Calculated properties

| Crystal | Symmetry | Case | Method | Remark | Result |
|---|---|---|---|---|---|
| C4H10N2O10Zn | C2/c | (001) surface, ending in H over O and H, from the bulk band edges | r2SCAN+rVV10 | - | VBM depth below vacuum 7.17 eV |
| MoGe2 | Pnma | neutral Ge vacancy, site 4c at 0.14 0.25 0.46, Ge-rich | DFT-r2SCAN | - | unrelaxed defect formation energy 2.95 eV; change in net magnetic moment 0.0 μB |
| lithium niobite | R3m | O vacancy (VO), 3a site at (0, 0, 0.59) | r2SCAN with HSE06 band edges | - | unpaired electron count at charge 0 0.00; unpaired electron count at charge -1 1 |
| Cu2Ga2Te3S | C2 | Ga vacancy (VGa), optimal growth conditions for forming the defect | r2SCAN+rVV10 with HSE06 band edges | further charges may be stable | E_form (E_F at midgap) 1.03 eV |